compound, system, functional, remark, result
HF attack in aqueous solution that breaks the Si–Si bond of the silicon model compound SiH₃-SiH₃, "explicit solvation by 3 further H2O, 1 mol dm⁻³ etchant, by an associative mechanism", PBE0-D3(BJ)/SMD//B3LYP-D4, this method missed its lab check; the change with temperature is unreliable, log10(k_Eyring/s⁻¹) per bond at 80 °C with 1 mol/L etchant -4.3
gas-phase dissociative ionization e⁻ + InCl2(OSiMe3) → InCl(OSiMe3)⁺ + Cl + 2 e⁻, -, r2SCAN-D4//ωB97X-D3(BJ), not checked against measurements, thermodynamic threshold energy at 0 K 11.18 eV